Formula; Space group; System; Method; Remark; Surface energy [J/m²]
Ca6ZnAl; I4/mmm; (100) surface, 13.2 Å film; HSE06; doubtful: it includes the strain energy of another functional's geometry; 0.6